Simulation summary

Calculations on cubic YSi₃ (Pm3̄m) with PBEsol+SOC yield a density of states within about 0.4 eV of the Fermi level of 0.424 states/eV per atom.

Calculations on tetragonal LaIrPdSb₂ (P4/nmm) (-1.5% [001] uniaxial strain) with PBEsol yield a density of states within about 0.2 eV of the Fermi level of 0.420 states/eV per atom, an energy relative to the unstrained cell of 1.779 meV/atom and a uniaxial stress, positive in tension of -1.296 GPa.

Calculations on tetragonal ZrPt₅Ag₂ (I4/mmm) (in the unit cell of ZrPt₅Cu₂) with r2SCAN yield a bulk modulus of 309 GPa.

Calculations on KRhSe2 (R-3m) with PET-OMAD-S (machine-learned potential) yield a shear modulus (Hill average) of 26.17 GPa, a Young's modulus (Hill average) of 67.72 GPa, an elastic constant C11 of 116.8 GPa, an elastic constant C12 of 40.31 GPa, an elastic constant C13 of 37.82 GPa and an elastic constant C33 of 57.91 GPa.

With rSCAN, we obtain for tetragonal HfNbN (P4/nmm) a density of states within about 0.2 eV of the Fermi level of 0.460 states/eV per atom.

With r2SCAN, we obtain for hexagonal MoNi₇ (P6̄m2) ((0001) plane strained biaxially by -1%) a volume of 10.9 Å³/atom.

With r2SCAN, we obtain for tetragonal MgBeZn₂S₄ (I4̄2m) a calculated band gap of 3.59 eV.

Calculations on monoclinic KScSiSe₂S₂ (P2₁) with PBEsol yield a volume of 24.1 Å³/atom.